Simulation summary

HSE06 run on Al1 Bi1 O3 in Pcca, (001) slab, d_slab = 4.9 Å finished: E_vac − E_VBM = 5.77 eV
r2SCAN+D3(BJ) run on Pt3 S2 Se6 V1 in Pm, sheet, 2L finished: E_vac − E_VBM = 5.43 eV
PBEsol run on Br5 Cs1 Rb4 in I4/mmm, (001) slab, d_slab = 17.3 Å finished: E_vac − E_VBM = 5.83 eV
PBEsol run on AuInTe2 in P21, (100) surface, 13.7 Å film finished: E_vac − E_VBM = 5.12 eV
HSE12s run on calcium fluorotitanate, (001) film, ~8 Å thick, outermost F replaced by Br finished: E_vac − E_VBM = 8.57 eV
PBEsol run on Al4 In1 N2 P3 in R3m, (112̄0) slab, d_slab = 7.3 Å finished: E_vac − E_VBM = 5.37 eV
r2SCAN run on Bi1 Cu1 O3, (100) film, about 10 Å thick, orientation given in the ordered crystal's axes, with phosphorus in place of the outermost bismuth (remark: doubtful: the cell isn't fully relaxed) finished: E_vac − E_VBM = 6.69 eV
rev-vdW-DF2 run on Al3 Rh1 S6 in R3̄, (112̄0) slab, d_slab = 9.0 Å finished: E_vac − E_VBM = 6.21 eV
r2SCAN run on Ga1 La2 N3 in C2/c, (001) slab, d_slab = 11.9 Å finished: E_vac − E_VBM = 4.01 eV
HSE06 run on Ag2 Se1 Sr1 Te1 in P3m1, (112̄0) slab, d_slab = 4.5 Å finished: E_vac − E_VBM = 5.06 eV
N12 run on Ge1 Si2 in Pmna, (001) slab, hydrogen-terminated film, 5.5 Å thick finished: E_vac − E_VBM = 4.89 eV
PBEsol run on F6 Fe1 Y1, Co replacing Fe in a sheet, with 25% cobalt finished: E_vac − E_VBM = 7.55 eV